Simulation summary

joint attack of HF and H$_{3}$O⁺ in water cleaving the Si-O bond in Si(OH)$_{3}$-OSi(CH$_{3}$)$_{3}$, a cluster representing a silylated oxide or low-k film, with 3 extra water molecules treated explicitly, 1 mol L⁻¹ preassembled etchant, via an associative pathway by r2SCAN-D4/SMD//B3LYP-D4 (remark: this method missed its lab check; the change with temperature is unreliable) → log10 of the Eyring rate per bond in s⁻¹ (80 °C, 1 mol/L of preassociated etchant) 2.0
aqueous-phase H$_{2}$SO$_{5}$ oxidation of the SiH$_{2}$(SiH$_{3}$)-SiH$_{3}$ cluster model of Si at its Si-Si bond, one-step oxidation mechanism, with 3 additional explicit waters, etchant as a preformed complex at 1 M by PBE0-D3(BJ)/SMD//B3LYP-D4 (remark: this method missed its lab check; the change with temperature is unreliable; another saddle is lower in this method) → log10 of the Eyring rate per bond in s⁻¹ (80 °C, 1 mol/L of preassociated etchant) -6.0, log10 of the Eyring rate per bond in s⁻¹ (130 °C, 1 mol/L of preassociated etchant) -4.8
Mo–N bond breaking by OH⁻(aq) in the MoO$_{2}$(OH)-NHMoO$_{2}$OH cluster model of an oxidized Mo nitride surface, 3 additional explicit water molecules, 1 M etchant, hydrolysis by r2SCAN-D4/SMD//B3LYP-D4 (remark: this method missed its lab check; the change with temperature is unreliable; the metal has fewer neighbors than in many solids, so may react far more easily than its film; the metal may hold too few waters; ωB97M-V's barriers on metals are below measured ones; forms with a further bridge, which can be much lower, were left out) → log10 of the Eyring rate per bond in s⁻¹ (80 °C, 1 mol/L of etchant) 12.7
rupture of the Sc–O linkage of Sc(OH)$_{2}$(H$_{2}$O)–OSi(OH)$_{3}$ (a molecular model of scandium silicate) on reaction with H$_{3}$PO$_{4}$ in water, 3 additional explicit water molecules, 1 M etchant, pathway in which the metal first binds the incoming group by PBE0-D3(BJ)/SMD//B3LYP-D4 (remark: this method missed its lab check; the change with temperature is unreliable; the metal has fewer neighbors than in many solids, so may react far more easily than its film; the metal may hold too few waters; ωB97M-V's barriers on metals are below measured ones; forms with a further bridge, which can be much lower, were left out) → log10 of the Eyring rate per bond in s⁻¹ (80 °C, 1 mol/L of etchant) 5.7, log10 of the Eyring rate per bond in s⁻¹ (160 °C, 1 mol/L of etchant) 6.9
aqueous oxidation of the Si-Si bond of Si(OSiH3)(SiH3)(OH)-SiH3 (a cluster model of silicon with oxygen) by peracetic acid, multistep oxidation in 1 M etchant with 3 extra explicit solvent waters by r2SCAN-D4/SMD//B3LYP-D4 (remark: this method missed its lab check; the change with temperature is unreliable) → log10 of the Eyring rate per bond in s⁻¹ (80 °C, 1 mol/L of etchant) 2.9
the aqueous oxidation of the Ge-Ge bond of GeH(GeH3)2-GeH3 (a cluster model of germanium) by H2O2, 3 further explicit waters, etchant at 1 mol/L, one-step oxidation by LC-ωPBE-D3(BJ)/SMD//B3LYP-D4 (remark: this method missed its lab check; ωB97M-V's barriers for Ge and SiGe are far above those from measured etch rates) → log10 of the Eyring rate per bond in s⁻¹ (25 °C, 1 mol/L of etchant) -22.2
the aqueous cleavage of the Si-O bond of Si(CH3)F2-OSiH3 (a cluster model of a low-k organosilicate) by acid hydrolysis with H3O⁺, 3 further explicit waters, etchant at 1 mol/L, associative path by ωB97M-V/C-PCM//B3LYP-D4 (remark: this method missed its lab check; the change with temperature is unreliable; probably too high, as the hydronium must stay beside the bond) → log10 of the Eyring rate per bond in s⁻¹ (80 °C, 1 mol/L of etchant) -4.9, log10 of the Eyring rate per bond in s⁻¹ (160 °C, 1 mol/L of etchant) -3.6
the aqueous cleavage of the Si-O bond of SiF3-OSi(OH)3 (a cluster model of SiO2) by F⁻, 1 further explicit water, etchant at 1 mol/L, associative path by r2SCAN-D4/SMD//B3LYP-D4 (remark: this method missed its lab check; the change with temperature is unreliable; with so few waters the barrier may be far off) → log10 of the Eyring rate per bond in s⁻¹ (80 °C, 1 mol/L of etchant) 3.1
aqueous-phase hydrolysis of the Si-O linkage by water in the SiH(GeH$_{3}$)$_{2}$-OH cluster representing SiGe, pure water, 3 explicit water molecules added, via the associative pathway by ωB97M-V/C-PCM//B3LYP-D4 (remark: this method missed its lab check; the change with temperature is unreliable) → log10 of the Eyring rate per bond in s⁻¹ (80 °C, in pure water) -2.9, log10 of the Eyring rate per bond in s⁻¹ (160 °C, in pure water) -1.6
Si–H bond of SiH$_{2}$(GeH$_{3}$)–H, a SiGe cluster model, cleaved by HF with H$_{3}$O⁺ in water, 1 M pre-complexed etchant, +3 explicit H2O, direct reaction, no adduct formed by PBE0-D3(BJ)/SMD//B3LYP-D4 (remark: this method missed its lab check; the change with temperature is unreliable) → log10 of the Eyring rate per bond in s⁻¹ (80 °C, 1 mol/L of preassociated etchant) -2.5
Si-O bond cleavage in Si(CH$_{2}$OH)(OH)$_{2}$-OSiH$_{3}$ by HF$_{2}$⁻ in water (cluster model of a low-k film or silane monolayer), with 3 extra explicit water molecules and 1 M etchant, via an associative route by r2SCAN-D4/SMD//B3LYP-D4 (remark: this method missed its lab check; the change with temperature is unreliable) → log10 of the Eyring rate per bond in s⁻¹ (80 °C, 1 mol/L of etchant) 6.3
Si(SiH$_{3}$)$_{3}$-H + F⁻ (aqueous Si-H cleavage, Si cluster model), with 6 extra explicit water molecules and 1 M etchant, via an associative route by LC-ωPBE-D3(BJ)/SMD//B3LYP-D4 (remark: this method missed its lab check; the change with temperature is unreliable) → log10 of the Eyring rate per bond in s⁻¹ (80 °C, 1 mol/L of etchant) -6.2
wet-etch step in which HF in water breaks the Al-N bond of the AlN cluster model Al(OH)$_{2}$(H$_{2}$O)-NH$_{2}$, 3 additional explicit water molecules, 1 M etchant, pathway in which the metal first binds the incoming group by r2SCAN-D4/SMD//B3LYP-D4 (remark: this method missed its lab check; the change with temperature is unreliable; the metal has fewer neighbors than in many solids, so may react far more easily than its film; the metal may hold too few waters; ωB97M-V's barriers on metals are below measured ones) → log10 of the Eyring rate per bond in s⁻¹ (80 °C, 1 mol/L of etchant) 8.1
aqueous-phase hydrolysis of the In-O linkage by water in the In(OH)$_{2}$(H$_{2}$O)-OIn(OH)$_{2}$(H$_{2}$O) cluster representing In$_{2}$O$_{3}$, hydrolyzed in pure water, 3 more waters included explicitly by PBE0-D3(BJ)/SMD//B3LYP-D4 (remark: this method missed its lab check; the change with temperature is unreliable; the metal has fewer neighbors than in many solids, so may react far more easily than its film; the metal may hold too few waters; ωB97M-V's barriers on metals are below measured ones; forms with a further bridge, which can be much lower, were left out) → log10 of the Eyring rate per bond in s⁻¹ (80 °C, in pure water) 9.0, log10 of the Eyring rate per bond in s⁻¹ (160 °C, in pure water) 9.6
the aqueous cleavage of the Si-O bond of Si(OH)3-OB(OH)2 (a cluster model of borosilicate glass) by H2F3⁻, 3 further explicit waters, etchant at 1 mol/L, associative path by PBE0-D3(BJ)/SMD//B3LYP-D4 (remark: this method missed its lab check; the change with temperature is unreliable) → log10 of the Eyring rate per bond in s⁻¹ (80 °C, 1 mol/L of etchant) 5.3
aqueous acid attack by H$_{3}$O⁺ on cluster-modeled AlSb (Al(OH)$_{2}$(H$_{2}$O)-SbH$_{2}$) with hydrolytic Al-Sb bond rupture, 3 additional explicit water molecules, 1 M etchant, hydrolysis by PBE0-D3(BJ)/SMD//B3LYP-D4 (remark: this method missed its lab check; the change with temperature is unreliable; the metal has fewer neighbors than in many solids, so may react far more easily than its film; the metal may hold too few waters; ωB97M-V's barriers on metals are below measured ones) → log10 of the Eyring rate per bond in s⁻¹ (80 °C, 1 mol/L of etchant) 6.6, log10 of the Eyring rate per bond in s⁻¹ (160 °C, 1 mol/L of etchant) 6.8